Calculated properties

When the reaction N-H* + SiPh(OMe)3 → N-SiPh(OMe)2* + MeOH (SiPh(OMe)3 = trimethoxy(phenyl)silane) on amorphous Si3N4 with 4.3 NH2 and 4.3 NH per nm² (1.16 nm² cell, gas at 10 Pa) is calculated with transition-state theory on ωB97M-V//r²SCAN+rVV10 (remark: r2SCAN+rVV10 missed its lab check on sticking probabilities; its edge-sharing tetrahedra may be unusually reactive; one patch of a glass that a learned potential made; the adsorbed and transition states count from slightly different forms of the surface; the slab has a lower form), the base-10 logarithm of the per-site net rate in s⁻¹ at 150 °C, assuming no competing reactions is -7.4, the base-10 logarithm of the per-site net rate in s⁻¹ at 250 °C, assuming no competing reactions is -6.7, the base-10 logarithm of the per-site net rate in s⁻¹ at 350 °C, assuming no competing reactions is -6.2 and the base-10 logarithm of the per-site net rate in s⁻¹ at 450 °C, assuming no competing reactions is -5.8.
We ran PBE0-D3(BJ)//ωB97X-D3(BJ) on the removal of one fluorine atom from an isolated WHF molecule to leave WH (remark: not checked against measurements) and found that its energy required to break the bond at T = 0 K is 5.49 eV.
We ran r²SCAN on an O atom (bonded to 3 In; 3.36 Å from the defect) at interstitial H (charge -1; as H on metal; nearest metals Ga at 1.7 Å, Zn at 1.8 Å, Ga at 2.5 Å, In at 2.9 Å and In at 3.2 Å) in melt-quenched amorphous InGaZnO4 (quench rate 3 K/ps) (remark: such values missed their lab check; a learned potential made the glass; usually not the lowest form at this charge) and found that its C_Q(¹⁷O) is 3.59 MHz and its EFG tensor asymmetry is 0.56.
We ran r²SCAN on a Zn atom (bonded to 5 O; to 4 O without the defect; 2.54 Å from the defect) at interstitial H (charge +1; as a hydroxyl; nearest metals Zn at 2.5 Å, Zn at 2.5 Å, Zn at 2.6 Å, Zn at 2.6 Å and Zn at 2.6 Å) in non-crystalline In-Zn oxide of metal composition In:Zn = 1:3 (remark: not checked against measurements; a learned potential made the glass; includes a lasting rearrangement of the glass; without the cell's charged background, about 0.2 eV higher per unit of positive charge; with the core hole its sign may differ) and found that its Zn 1s binding energy shift in the initial-state approximation, relative to the Zn mean in the pristine film is -0.10 eV and its defect-induced initial-state shift in the Zn 1s binding energy of the same atom is -0.09 eV.
We ran r²SCAN+rVV10 on polar orthorhombic (Pca21) ZrO2 with Gd on 6.25% of the cation sites and compensating vacancies on 1.56% of the O sites ((001) film at +2% biaxial strain, one quasi-random Zr30Gd2O63 cell, single domain, axis 1 the long one and 3 along the polarization as counted from fluorite) (remark: not checked against measurements) and found that its elastic stiffness coefficient c44 (Voigt notation) is 73 GPa, its elastic stiffness coefficient c55 (Voigt notation) is 62 GPa and its elastic stiffness coefficient c66 (Voigt notation) is 90 GPa.
We ran a collision-limit estimate on PBE0-D3(BJ) on the gas-phase reaction [ZnH(OiPr)]2 → 2 ZnH(OiPr) (remark: not checked against measurements) and found that its log10 of the upper limit to the high-pressure-limit rate constant (s⁻¹) at 200 °C is 0.9, its log10 of the upper limit to the high-pressure-limit rate constant (s⁻¹) at 300 °C is 4.0 and its log10 of the upper limit to the high-pressure-limit rate constant (s⁻¹) at 400 °C is 6.1.
When the reaction Br(g) → Br(surface) on bare buckled-dimer Ge(100), p(2×2) cell, following bromine adsorption to 4.7 × 10¹⁴ cm⁻² (surface area of 1.28 nm² per cell) is calculated with HSE06//r²SCAN+rVV10 (remark: r2SCAN+rVV10 missed its lab check on metals), the average reaction energy from zero to this coverage is -2.88 eV.
When the gas-phase ion-pair formation e⁻ + PCl2(OtBu) → PCl2⁻ + OtBu⁺ (rearranged) + e⁻ is calculated with r²SCAN-D4//ωB97X-D3(BJ) (remark: not checked against measurements), the 0 K thermochemical threshold energy is 7.93 eV.
When the gas-phase abstraction SiH4 + Cl → SiH3 + HCl is calculated with CCSD(T)//ωB97X-D3(BJ), the ΔH_rxn at 298 K is -43.9 kJ mol⁻¹.
When a Si dangling bond (backed by two Si and one Ge, a centre of the Pb family) near the interface of SiO2 on Si0.75Ge0.25(001) with the in-plane lattice parameter of the Si0.75Ge0.25 fixed to that of Si (0.9 Å into the Si0.75Ge0.25 from interface 1, total charge 0, reaction: Si-H → H in one of that atom's back bonds) is calculated with HISS (remark: one path at one site in one model; the same calculation in HSE06 missed its lab check), the forward activation energy is 1.95 eV, the barrier height for the reverse reaction is 0.13 eV and the energy difference between final and initial states, E_f − Ei is 1.82 eV.
We ran ωB97X-D3(BJ) on gaseous HfCl3(OiPr)⁺ (doublet, cation of: trichloro(isopropoxo)hafnium) and found that its Hirshfeld charge on Hf is 0.78 e, its Hirshfeld atomic charge of each Cl is -0.10 e, its total Hirshfeld charge of the OCH(CH₃)₂ fragment is 0.52 e, its Hirshfeld atomic spin population of hafnium is 0.02, its Hirshfeld spin on each Cl is 0.00 and its Hirshfeld fragment spin of the propan-2-olato ligand is 0.95.
We ran LAK on r²SCAN geometries on a Zn atom (neighbours O at 1.89, 1.92 and 2.11 Å; nearest metal Ga at 3.00 Å; 2.21 Å from the defect) at an O vacancy holding one H (charge 0; as H on metal; the missing O was bonded to 2 Ga and 1 Zn; nearest metals Ga at 1.7 Å, Ga at 2.0 Å, Zn at 2.2 Å, Ga at 3.3 Å and Ga at 3.3 Å) in amorphous indium gallium zinc oxide with an atomic ratio of In:Ga:Zn = 1:4:1 (remark: not checked against measurements; a learned potential made the glass; it may ionize in a larger cell; the isotropic part lacks core polarization; this form is never the stable one in HSE06) and found that its ⁶⁷Zn isotropic hyperfine parameter A_iso is 68.1 MHz, its smallest-magnitude principal value of the ⁶⁷Zn hyperfine tensor is 62.0 MHz, its ⁶⁷Zn hyperfine tensor eigenvalue of second-largest magnitude is 66.9 MHz and its ⁶⁷Zn hyperfine coupling Azz (largest-magnitude principal value) is 75.4 MHz.
When the gas-phase reaction InCl(OiPr)2 → In(OiPr)2 + Cl is calculated with a collision-limit estimate on PBE0-D3(BJ) (remark: not checked against measurements), the log10 of the upper limit to the high-pressure-limit rate constant (s⁻¹) at 200 °C is -23.3, the log10 of the upper limit to the high-pressure-limit rate constant (s⁻¹) at 300 °C is -16.2 and the log10 of the upper limit to the high-pressure-limit rate constant (s⁻¹) at 400 °C is -11.3.
When an O atom (in C6H15O3Si; bonded to C and Si) of reacted Si(OEt)4 (split into C6H15O3Si (on Al and Ru) and C2H5O (on Al and Ru)) on clean RuAl(110) (adsorbed at an areal density of 1.00/nm²) is calculated with r²SCAN ΔSCF on r²SCAN+rVV10 geometries (remark: not checked against measurements; other products may be lower), the initial-state part of the O 1s shift (relative to O bonded to C and Si in gaseous Si(OEt)4, after adding the adsorbate-free surface's work function) is 1.29 eV.
We ran PBE0-D3(BJ)//ωB97X-D3(BJ) on dissociative electron attachment to gas-phase MoI3 yielding I⁻ and MoI2 (remark: not checked against measurements) and found that its 0 K thermochemical threshold energy is -0.36 eV.
We ran B3LYP-D4/C-PCM with no outer waters on [Co(CH3O3S)(H2O)5]⁺ dissolved in water (octahedral, quartet, ligand bound by 1 sulfuryl O; ligand, in any protonation state: methanesulfonate) and found that its oxygen–hydrogen bond length for the most positive hydrogen is 0.971 Å, its zero-point energy is 460.6 kJ mol⁻¹ and its ligancy of Co is 6.